r2SCAN run on tantalum niobium titanium carbide (Ta3Nb2TiC6) (space group P1) finished: lattice parameter a = 3.147 Å, unit-cell parameter b = 5.447 Å, cell length c = 8.322 Å
HSE06 run on MoVSe3Te (space group P3m1), Bi substituting for V, 1 in 4 finished: net magnetic moment of the simulation cell (spin only) = 4.363 μB, highest spin magnetic moment among all atomic sites = 1.514 μB
r2SCAN+rVV10 run on CaLa2O4 (space group Fd-3m), F substituting for O, 1 in 16 finished: computed largest E_g near the Fermi energy = 3.431 eV, computed HOMO-LUMO gap = 0.566 eV
r2SCAN run on intermetallic LaPdGa (space group P-6m2), In dopant on a Ga site (In_Ga), 1 of 12 replaced finished: lattice parameter a = 4.494 Å, cell length c = 3.983 Å, average of the 3 shortest interatomic distances from the doping site = 2.719 Å, atomic volume change ΔΩ/Ω_0 = 0.807 %